Calculated properties

Formula  Space group  Functional  Result
ordered Hf0.25Ti0.75O2  I-42m  PBEsol  maximum zone-centre vibrational frequency of the computational cell 788.4 1/cm
In3GaP2As2  Fmm2  SevenNet-0 (machine-learned potential)  maximum zone-centre vibrational frequency of the computational cell 307.4 1/cm; ΔE_mix vs. P-4m2 In2PAs and P-4m2 Ga2PAs 8.444 meV/atom
CuAgI2  P-4m2  PBEsol  maximum zone-centre vibrational frequency of the computational cell 144.1 1/cm
TaPb2SiGe4  P-42m  PET-OMat-S (machine-learned potential)  maximum zone-centre vibrational frequency of the computational cell 340.9 1/cm
SnPbSi2Ge4  Pm  PBE  maximum zone-centre vibrational frequency of the computational cell 358.7 1/cm; ΔE_mix vs. Amm2 SnSi3Ge4 and Amm2 SnPb3Ge4 50.84 meV/atom
Na2K2H3Cl  I4/mmm  MACE-MPA-0 (machine-learned potential)  maximum zone-centre vibrational frequency of the computational cell 807.0 1/cm
ordered Si0.5Sn0.25Ge0.25  P-4m2  PBE  maximum zone-centre vibrational frequency of the computational cell 366.4 1/cm; ΔE_mix vs. F-43m SiGe and F-43m SiSn 34.96 meV/atom
Li2TaNbO6  R3  PBEsol  maximum zone-centre vibrational frequency of the computational cell 776.1 1/cm; ΔE_mix vs. R-3 LiNbO3 and R-3 LiTaO3 0.969 meV/atom
CuAg3O2  R-3m  PBE+U  maximum zone-centre vibrational frequency of the computational cell 596.6 1/cm; ΔE_mix vs. Pn-3m Cu2O and Pn-3m Ag2O -9.673 meV/atom
rock-salt SrSe  Fm-3m  PBEsol  maximum zone-centre vibrational frequency of the computational cell 149.1 1/cm
BaReH9  P6_3/mmc  PBE  maximum zone-centre vibrational frequency of the computational cell 2077 1/cm
Rb3NaLi4O4  Pm  PBEsol  maximum zone-centre vibrational frequency of the computational cell 713.6 1/cm